Simulation summary

Cs2Zn3S4 in Ibam
functional: the study of doping limits (r2SCAN, against HSE06's band edges)
n-type doping limit below the conduction band minimum: 0.88 eV
p-type pinning level E$_{pin}$ − E$_{VBM}$: 0.61 eV
larger of the doping-limit offsets E$_{C}$ − E$_{lim}$(n) and E$_{lim}$(p) − E$_{V}$: 0.88 eV

YbMn2Sb2 in P-3m1, (10-10) surface
functional: r2SCAN
E$_{surf}$: 0.85 J/m^2

CaTh3As4 in Pm-3m
functional: r2SCAN
net magnetic moment μ: 0.00 μB per atom

tetragonal ZnZr$_{8}$Hf$_{2}$Sb$_{5}$ in I422, no. 97, face: (0 0 1)
functional: PBEsol
Wulff-averaged surface energy: 1.66 J/m^2
fraction of the Wulff shape covered by the predominant {hkl} family: 29 %
Wulff shape flatness: 1.07
elongation of the equilibrium crystal shape: 1
equilibrium morphology sphericity: 0.98
5 nm particle formation energy: -0.435 eV atom⁻¹

tetragonal Bi$_{2}$BaLi$_{2}$ in I4/mmm, no. 139
functional: r2SCAN+rVV10
ΔE$_{f}$: -0.82 eV atom⁻¹

trigonal Y$_{3}$H$_{2}$ in P$\bar{3}$m1, no. 164
functional: r2SCAN+rVV10
max. atomic moment: 0.42 μB
volume magnetization μ$_{0M}$: 0.00 T
Fermi-level spin polarization magnitude: 0.00 %
energy of the lowest non-ferromagnetic order relative to the ferromagnetic state: -45 meV per magnetic atom

monoclinic Sn$_{2}$K$_{2}$S$_{3}$ in P2$_{1}$/c, no. 14
functional: r2SCAN+rVV10
bulk modulus B: 19 GPa

BaYMg17 in R3m, element: Mg, temperature: 600, vacancies: 2
functional: PET-MAD, by classical dynamics
base-10 logarithm of the magnesium tracer diffusivity D* (or its upper bound) at 600 K and 2% vacancies on the Mg sublattice, by MD using a universal MLIP: -6.92 cm²/s
Mg diffusion activation energy E$_{a}$ (2% of Mg sites vacant, MD with a universal MLIP): 0.38 eV

monoclinic Cd(C$_{4}$H$_{4}$N$_{2}$)(SCN)$_{2}$ in P2$_{1}$/m, no. 11
functional: r2SCAN+D4
crystal density: 2.19 g/cc
E$_{compound}$ − E$_{competing}$ phases: 253 meV atom⁻¹

wolframite InTaO4 in P2/c, ion: H, by: interstitial, directions: 3
functional: a learned potential (on structures that it relaxed and DFT didn't)
energy barrier for interstitial hydrogen migration in three dimensions from a machine-learned interatomic potential: 1.190 eV

orthorhombic LiMoO$_{6}$As in Pna2$_{1}$, no. 33
functional: r2SCAN
hole polaron level above the VBM: 2.06 eV
self-trapping energy of the hole polaron: 0.733 eV

LaPt2Ge2 in P21/c, (010) surface
functional: r2SCAN
remark: perhaps lowered by a distortion
E$_{surf}$: 1.15 J/m^2